We ran PET-MAD (a learned potential) on oxygen on Pd_ML/Ru(0001) exposed to 100 L O2 at 300 K and found that its ΔE_ads for the last O atoms to adsorb is -1.04 eV and its adsorption energy averaged over all adsorbed O atoms is -1.34 eV.

When oxygen on Ir(111), after 30 L of O2 at 300 K is calculated with PET-MAD (a learned potential), the ΔE_ads for the last O atoms to adsorb is -2.13 eV and the adsorption energy averaged over all adsorbed O atoms is -2.44 eV.

When O/Os(0001) after exposure to 30 L of O2 at 200 K is calculated with PET-MAD (a learned potential), the ΔE_ads for the last O atoms to adsorb is -2.24 eV and the adsorption energy averaged over all adsorbed O atoms is -2.96 eV.

We ran PET-MAD (a learned potential) on oxygen on Rh_ML/Pt(111) exposed to 3 L O2 at 350 K and found that its ΔE_ads for the last O atoms to adsorb is -2.59 eV and its adsorption energy averaged over all adsorbed O atoms is -3.06 eV.

We ran PET-MAD (a learned potential) on O/Co(0001) after exposure to 10 L of O2 at 300 K and found that its ΔE_ads for the last O atoms to adsorb is -2.58 eV and its adsorption energy averaged over all adsorbed O atoms is -3.50 eV.

We ran PET-MAD (a learned potential) on oxygen on Ru_ML/Pt(111) exposed to 1000 L O2 at 350 K and found that its ΔE_ads for the last O atoms to adsorb is -2.50 eV and its adsorption energy averaged over all adsorbed O atoms is -3.41 eV.

When oxygen on Ru(0001), after 1 L of O2 at 300 K is calculated with the mean of r2SCAN and BEEF-vdW, the ΔE_ads for the last O atoms to adsorb is -2.85 eV and the adsorption energy averaged over all adsorbed O atoms is -2.84 eV.

We ran r2SCAN (VASP) on O/W(110) after exposure to 1 L of O2 at 350 K and found that its ΔE_ads for the last O atoms to adsorb is -4.31 eV and its adsorption energy averaged over all adsorbed O atoms is -4.25 eV.

We ran PET-MAD (a learned potential) on O/Pd(111) after exposure to 30 L of O2 at 200 K and found that its ΔE_ads for the last O atoms to adsorb is -0.945 eV and its adsorption energy averaged over all adsorbed O atoms is -1.72 eV.

When O/Pt(111) after exposure to 300 L of O2 at 600 K is calculated with r2SCAN (VASP), the ΔE_ads for the last O atoms to adsorb is -1.16 eV and the adsorption energy averaged over all adsorbed O atoms is -1.16 eV.

We ran PET-MAD (a learned potential) on oxygen on Mo_ML/W(110) exposed to 30 L O2 at 700 K and found that its ΔE_ads for the last O atoms to adsorb is -4.26 eV and its adsorption energy averaged over all adsorbed O atoms is -4.69 eV.

We ran the mean of r2SCAN and BEEF-vdW on O/Zr(0001) after exposure to 30 L of O2 at 400 K (remark: a bulk oxide is more stable) and found that its ΔE_ads for the last O atoms to adsorb is -4.82 eV and its adsorption energy averaged over all adsorbed O atoms is -5.74 eV.

We ran PET-MAD (a learned potential) on oxygen on Pd_ML/Au(111) exposed to 300 L O2 at 300 K and found that its ΔE_ads for the last O atoms to adsorb is -1.42 eV and its adsorption energy averaged over all adsorbed O atoms is -1.95 eV.

When oxygen on Pt_ML/Ir(111) exposed to 1000 L O2 at 250 K is calculated with PET-MAD (a learned potential), the ΔE_ads for the last O atoms to adsorb is -1.02 eV and the adsorption energy averaged over all adsorbed O atoms is -1.34 eV.

When oxygen on Rh(111), after 10 L of O2 at 450 K is calculated with the mean of r2SCAN and BEEF-vdW, the ΔE_ads for the last O atoms to adsorb is -1.39 eV and the adsorption energy averaged over all adsorbed O atoms is -1.79 eV.

When O/Re(0001) after exposure to 14 L of O2 at 400 K is calculated with the mean of r2SCAN and BEEF-vdW (remark: a saddle wasn't confirmed), the ΔE_ads for the last O atoms to adsorb is -3.14 eV and the adsorption energy averaged over all adsorbed O atoms is -3.44 eV.